Computed values

Compound & Space group & Theory & Lowest optical-branch frequency at the BZ center (negative for an imaginary mode) [1/cm] \\
\hline
ordered Ga0.2Al0.8P0.2As0.8 & No. 8 & PET-OMAD-S (machine-learned potential) & 64.73 \\
Y6As5Bi & C2/m & MACE-MPA-0 (machine-learned potential) & 73.84 \\